## CsSrCO3F (Amm2), La substituting for Sr, 1 in 4
PBEsol results
remark: doubtful: it relaxed to a cell whose proportions differ from the given one's by over 8%
computed largest Eg near the Fermi energy: 4.356 eV
computed E_gap (HOMO-LUMO): 0.000 eV

## Bi1 O4 Te1 (P1, triclinic), As substitutional on Bi (site 3 of 3), substitution level 1/8
DD-RSH-CAM results
computed largest Eg near the Fermi energy: 4.381 eV
computed E_gap (HOMO-LUMO): 4.381 eV

## In2 Mn1 O6 Sn1 (R-3, rhombohedral), neutral Cu interstitial, supercell size: 30 atoms, reference: pure elements
vdW-DF results
remark: not the ground state; doubtful: it includes the strain energy of another functional's geometry
defect formation energy: 2.72 eV

## K2Ag2TiS4 (C222)
PBEsol+DMFT results
maximum dynamically screened moment of a d shell in the paramagnetic state: 0.015 Bohr magnetons
max. instantaneous d moment: 1.517 Bohr magnetons

## Au1 C2 Sn1 Zr4 (P-6m2, hexagonal), neutral C self-interstitial, 32-atom simulation cell
HSE06 results
N(E) within ~0.4 eV of EF: 0.372 states/eV per atom

## C1 Hf2 N1 (Pmm2, orthorhombic), O substitutional on N (site 3 of 4), substitution level 1/8
r²SCAN results
unit-cell parameter a: 4.573 Å
unit cell dimension b: 4.575 Å
unit cell dimension c: 9.153 Å
mean dopant–neighbour distance over the 6 closest atoms: 2.364 Å
change in cell volume per atom: 0.086 %

## Co1 Sn2 Zr6 (P-62m, hexagonal), neutral Co-on-Zr antisite (14-fold site), supercell size: 27 atoms, reference: pure elements
r²SCAN results
defect formation energy: 1.36 eV

## Hf3Ir5B2 (P4/mbm), Fe substituting for Ir (4-fold site), 1 in 20
r²SCAN results
unit-cell parameter a: 9.231 Å
unit cell dimension c: 3.347 Å
mean dopant–neighbour distance over the 4 closest atoms: 2.199 Å
change in cell volume per atom: -0.909 %

## Ba3 Ga2 In3 (P63/mmc, hexagonal)
optPBE-vdW results
N(E) within ~0.4 eV of EF: 0.555 states/eV per atom

## Hf3 O8 Ti1 (Pm, monoclinic), P substitutional on O (site 4 of 8), substitution level 1/32
evGW@r2SCAN results
computed E_gap (HOMO-LUMO): 1.599 eV

## Ag1 Al4 Cu2 Ir1 (P3m1, trigonal), neutral Al-on-Ag antisite, 32-atom simulation cell
r²SCAN results
average outward displacement of the defect's nearest neighbors: -0.013 Å
largest displacement of a host atom: 0.116 Å

## Nb1 S2 Se2 W1 (P3m1, trigonal), neutral W self-interstitial, 48-atom simulation cell
LDA results
N(E) within ~0.4 eV of EF: 0.472 states/eV per atom

## Cd2Zn3S3Se2 (Imm2), (100) surface, 4.0 Å film
HSE06 results
IP: 6.45 eV

## Ir1 Nb1 Ta2 (P42/mmc, tetragonal)
v2-sregTM results
N(E) within ~0.4 eV of EF: 0.627 states/eV per atom

## Co1 Mn2 Zn1, (110)-oriented slab, t ≈ 8 Å, outermost Zn atoms replaced with Hg
r²SCAN results
net magnetization: 2.15 Bohr magnetons per atom

## Pt1 S2 Se2 Sn1, neutral Sn vacancy in a sheet, 36-atom simulation cell
r2SCAN+D3(BJ)-ATM results
remark: doubtful
CBM depth below vacuum: 4.84 eV

## Co1 Si1 Sr1(100) (P4/nmm, tetragonal), t_film = 5.8 Å
r²SCAN results
work function: 2.62 eV

## Cd2 S3 Te3 Zn4 (P3m1, trigonal), In substitutional on Cd (next to 3 S and 1 Te), substitution level 1/8
optPBE-vdW results
remark: doubtful: the moment doesn't fit the electron count, so bands are partly filled on this k-mesh
total magnetic moment per cell: 0.768 Bohr magnetons
max. atomic spin moment ms: 0.138 Bohr magnetons

## Cr1 Fe5 Ni6(100) (C2/m, monoclinic), t_film = 6.1 Å
r²SCAN results
remark: doubtful
work function: 4.91 eV

## Ti3Al7 (C2/m), (110) surface, 7.5 Å film
SCAN+rVV10 results
N(E) within ~0.2 eV of EF: 0.466 states/eV per atom

## Co5 Fe2 Ni1 (I4/mmm, tetragonal), neutral Ni vacancy, 32-atom simulation cell
r²SCAN results
remark: doubtful: two programs disagree under PBEsol
N(E) within ~0.4 eV of EF: 0.727 states/eV per atom
spin polarization P close to the Fermi level: -64.74 %

## Au4 Ba1 Bi1 (F-43m, cubic), Pt substitutional on Au, substitution level 1/16
HSE06 results
substitution energy E_sub: 0.01 eV

## Ir3 Sn2 Ti2(11-20) (R3m, rhombohedral), t_film = 4.4 Å
HSE06 results
remark: doubtful: it includes the strain energy of another functional's geometry
surface energy per unit area: 1.53 J m⁻²

## Cu4 Fe1 S4 (I-42m, tetragonal), Sn substitutional on Fe, substitution level 1/4
PBEsol+DMFT results
maximum dynamically screened moment of a d shell in the paramagnetic state: 2.945 Bohr magnetons
max. instantaneous d moment: 3.096 Bohr magnetons

## RbCl3 (R-3m), Br substituting for Cl (4-fold site), 1 in 24
r²SCAN results
unit-cell parameter a: 5.404 Å
unit cell dimension c: 21.05 Å
mean dopant–nearest-neighbour distance: 2.374 Å
change in cell volume per atom: 0.939 %

## 2H-WTe2 (P63/mmc), sheet, 2 layers
rev-vdW-DF2 results
IP: 4.87 eV

## W4Mo (I4/m), (100) surface, 3.5 Å film
HSE06 results
work function: 4.37 eV

## Zr2N (I41/amd)
MS1 results
N(E) within ~0.4 eV of EF: 0.420 states/eV per atom

## Al2 Au1 Nb1 (P4/mmm, tetragonal)
WC results
N(E) within ~0.4 eV of EF: 0.388 states/eV per atom

## Co1 Hf1 Si3 (Cmmm, orthorhombic)
vdW-DF-cx results
N(E) within ~0.2 eV of EF: 0.278 states/eV per atom

## TaNb2Se3 (R32)
WC results
computed E_gap: 0.00 eV

## W5Ag3 (Immm), (100) surface, 5.0 Å film
rev-vdW-DF2 results
remark: doubtful: the cell's symmetry or starting geometry may have kept it from a lower structure
work function: 4.33 eV